We ran r2SCAN on the (2-1-12) surface of BiTiRuO6 (space group P312) and found that its γ_surf is 0.8 J m⁻².
When the HfN₄Zr₂ (100) surface (space group Pnma) is calculated with r2SCAN, the γ_surf is 1.9 J m⁻².
We ran r2SCAN on the Ba₂BiIrO₆ (0001) surface (space group R-3) and found that its γ_surf is 0.6 J m⁻².
When the (110) surface of MgZn2Se3 (space group Cmc21) is calculated with r2SCAN, the γ_surf is 0.4 J m⁻².
When the ordered CaTe₀.₇₅S₀.₂₅ (11-23) surface (space group R3m) is calculated with r2SCAN, the γ_surf is 0.4 J m⁻².
We ran r2SCAN on the double perovskite GeLa₂MgO₆ (11-20) surface and found that its γ_surf is 1.2 J m⁻².
We ran r2SCAN on the (231) surface of NbReSi (space group Ima2) and found that its γ_surf is 2.3 J m⁻².
We ran r2SCAN on the Cu₂MgS₃SeSi (001) surface (space group Cm) (remark: may be polar) and found that its γ_surf is 1.1 J m⁻².
We ran r2SCAN on the In₂NY₆ (110) surface (space group Fm-3m) and found that its γ_surf is 1.2 J m⁻².
When the O₉Sc₄Sr₃ (01-12) surface (space group R3) is calculated with r2SCAN, the γ_surf is 1.1 J m⁻².
When the (20-21) surface of Zr6CuPb2 (space group P-62m) is calculated with r2SCAN, the γ_surf is 1.6 J m⁻².
We ran r2SCAN on the CuNb₂Si₂ (100) surface (space group P4/mbm) and found that its γ_surf is 1.8 J m⁻².
When the (021) surface of AuSi (space group Cmcm) is calculated with r2SCAN, the γ_surf is 0.7 J m⁻².
When the (100) surface of K2LiInF6 (space group Fm-3m) is calculated with r2SCAN, the γ_surf is 0.4 J m⁻².
When the anti-PbCl2-type cesium selenide (210) surface is calculated with r2SCAN+rVV10, the γ_surf is 0.3 J m⁻².
We ran r2SCAN on the (2-1-14) surface of murchisite (Cr5S6) (space group P-31c) and found that its γ_surf is 0.7 J m⁻².
When the BrFMn (110) surface (space group Pmmn) is calculated with r2SCAN (remark: perhaps lowered by a distortion), the γ_surf is 0.1 J m⁻².
When the Co₄FeGa (11-2) surface (space group C2/m) is calculated with r2SCAN, the γ_surf is 2.1 J m⁻².
We ran r2SCAN on the CGa₂Ti₆ (001) surface (space group P4/mmm) and found that its γ_surf is 1.9 J m⁻².
We ran r2SCAN on the Ga₄MnO₈ (20-1) surface (space group C2/m) and found that its γ_surf is 0.9 J m⁻².
We ran PBEsol on the GaNi₂S₃ (13-3) surface (space group Cc) (no spin) and found that its γ_surf is 0.6 J m⁻².
When the Al₃Ca₂FO₆ (100) surface (space group P-1) is calculated with r2SCAN+rVV10 (remark: perhaps lowered by a distortion), the γ_surf is 1.0 J m⁻².
We ran r2SCAN on the lanthanum aluminum germanide (110) surface (space group I4₁md) and found that its γ_surf is 1.0 J m⁻².
We ran r2SCAN on the AlCY₃ (110) surface (space group Pm-3m) and found that its γ_surf is 1.4 J m⁻².
We ran r2SCAN on the CuNi₆Zr₂ (100) surface (space group C2/m) (no spin) and found that its γ_surf is 2.3 J m⁻².
When the (001) surface of K2MnCr2Se6 (space group C2/m) is calculated with r2SCAN (remark: may be polar), the γ_surf is 0.8 J m⁻².
When the Al₃Pt₄Sc₂ (021) surface (space group Cmce) is calculated with r2SCAN, the γ_surf is 1.6 J m⁻².
When the Bi₃O₇Sb (110) surface (space group P-1) is calculated with r2SCAN, the γ_surf is 0.4 J m⁻².
When the Ca₃O₄Zn (10-10) surface (space group P6₃mc) is calculated with r2SCAN, the γ_surf is 0.8 J m⁻².
We ran r2SCAN on the (10-1) surface of CsSrSiO3(OH) (space group P21) and found that its γ_surf is 0.5 J m⁻².
When the (111) surface of Na4Si23 (space group Pm-3n) is calculated with r2SCAN, the γ_surf is 0.8 J m⁻².
We ran r2SCAN+rVV10 on the B33 AlZr (041) surface and found that its γ_surf is 2.1 J m⁻².